Computed values

With WC, we obtain for a substitutional tellurium impurity at the chlorine site (Te<sub>Cl</sub>) (12-fold site) in orthorhombic barium dichloride [Pnma, no. 62] (12.5% Te substitution) a total spin moment m<sub>s</sub> of the cell of 1 μB and a largest single-site spin moment (m<sub>max</sub>) of 0.763 μB. Calculations on NbTaN<sub>2</sub> [Pmm2, no. 25] with LAK (remark: doubtful: it includes the strain energy of another functional's geometry) yield a formation energy per atom of -1.3 eV per atom. With PET-OMAD-S (machine-learned potential), we obtain for a substitutional aluminum impurity at the indium site (Al<sub>In</sub>) in In<sub>2</sub>SbAs [P-4m2, no. 115] (1-in-16 replacement) an energy of substitution of -0.2 eV. Calculations on WMoTe2S2 [P3m1] with optB88-vdW yield an average volume per atom of 22 Å^3/atom. Calculations on the (0001) surface of Sc2O3 [P-3m1] (11.1 Å film) with DFT-HSE06 yield a computed min. direct gap of 5.689 eV. As measured, bulk Sc2O3 (cubic, Ia-3) has a band gap of 6.0 eV. With DFT-PBEsol, we obtain for a substitutional nitrogen impurity at the oxygen site (N<sub>O</sub>) (site 2 of 3) in tantalum(V) oxide (Ta<sub>2</sub>O<sub>5</sub>) [Cmmm, no. 65] (20% N substitution) (remark: doubtful: the moment doesn't fit the electron count, so bands are partly filled on this k-mesh) a total spin moment m<sub>s</sub> of the cell of 0.676 μB and a largest single-site spin moment (m<sub>max</sub>) of 0.353 μB. Calculations on Al<sub>2</sub>CuNiPt [P3m1, no. 156] with SevenNet-0 (machine-learned potential) yield a second-order elastic constant C<sub>44</sub> of 35.42 GPa. Calculations on a substitutional iridium impurity at the nickel site (Ir<sub>Ni</sub>) in NiCoSi<sub>4</sub> [R-3m, no. 166] (1-in-4 replacement) with DFT-r2SCAN yield a mean density of states in a window of roughly ±0.4 eV centred on E<sub>F</sub> of 0.205 states/eV per atom. With SevenNet-l3i5 (machine-learned potential), we obtain for a substitutional antimony impurity at the tellurium site (Sb<sub>Te</sub>) (next to 3 Ge and 3 Sn) in Sn<sub>2</sub>GeSeTe<sub>2</sub> [P3m1, no. 156] (1-in-8 replacement) an energy of substitution of 0.7 eV. With DFT-PBE, we obtain for the (100) surface plane of rutile-type silicon dioxide (19.0 Å thick) a CBM depth below vacuum of 3.9 eV. Measurements on SiO2 (amorphous) find an electron affinity of 0.9 eV (298 K). With PBE0@PBE, we obtain for the (101) surface of MgZnO2 [I41/amd] (7.7 Å film) an E<sub>vac</sub> − E<sub>VBM</sub> of 7.2 eV. With HSE06@PBE, we obtain for Pb<sub>2</sub>STe [R-3m, no. 166] a computed largest spacing between adjacent energy levels near the Fermi level of 1.075 eV and a computed ε(lowest unoccupied) − ε(highest occupied) of 1.075 eV. With PET-MAD-S 1.6 (machine-learned potential), we obtain for a neutral tellurium monovacancy (V<sub>Te</sub>) in a sheet of silicon ditelluride (SiTe<sub>2</sub>) (Te-rich limit, 36-atom supercell) a formation energy of 0.1 eV. Calculations on SnMg<sub>2</sub>SiO<sub>6</sub> [R3, no. 146] with DFT-PBEsol yield an average volume per atom of 10 Å^3/atom. Calculations on AlNaSi [P4/nmm, no. 129] with DFT-r2SCAN yield a mean density of states in a window of roughly ±0.2 eV centred on E<sub>F</sub> of 0.086 states/eV per atom. With DFT-PBEsol, we obtain for the (110) surface plane of Na<sub>2</sub>ClF [P4/mmm, no. 123] (5.3 Å thick) an E<sub>vac</sub> − E<sub>VBM</sub> of 6.8 eV. With DFT-PBEsol, we obtain for a neutral aluminum monovacancy (V<sub>Al</sub>) in C15 Al<sub>2</sub>Ca (24 atoms/cell) a mean density of states in a window of roughly ±0.4 eV centred on E<sub>F</sub> of 0.499 states/eV per atom. Calculations on the (110) surface plane of Al<sub>2</sub>Ru [I4/mmm, no. 139] (13.4 Å thick) with DFT-PBE yield a γ<sub>surf</sub> of 1.7 J/m². With DFT-PBE, we obtain for a neutral lithium monovacancy (V<sub>Li</sub>) in Co<sub>2</sub>LiO<sub>4</sub> [P2/m, no. 10] (28-atom cell, chemical potentials of the pure elements) a formation energy of 3.4 eV. With DFT-PBEsol, we obtain for the (001) surface plane of η-Sn<sub>4</sub>Au [Ccce, no. 68] (13.0 Å thick) a work function Φ of 4.2 eV. Calculations on NiSi [Pmmn] with DFT-r2SCAN yield a mean density of states in a window of roughly ±0.4 eV centred on E<sub>F</sub> of 0.264 states/eV per atom. With DFT-HSE06, we obtain for the (110) surface plane of aluminium antimonide (AlSb) [F-43m, no. 216] (8.7 Å thick) a CBM depth below vacuum of 4.0 eV. When it is measured, the electron affinity is 3.6 eV (single crystal, (110) face, 300 K). Calculations on a neutral aluminum monovacancy (V<sub>Al</sub>) (site 1 of 6) in Al<sub>2</sub>PAs [Cm, no. 8] (48-atom cell, chemical potentials of the pure elements) with DFT (LDA) (remark: doubtful: it includes the strain energy of another functional's geometry) yield a formation energy of 4.9 eV. With DFT-PBEsol, we obtain for neutral antisite zinc on the silicon sublattice (Zn<sub>Si</sub>) in zinc metasilicate (ZnSiO<sub>3</sub>) [R32, no. 155] (40 atoms/cell) an average nearest-neighbor outward relaxation at the defect site of 0.192 Å and a largest displacement of a host atom of 0.283 Å.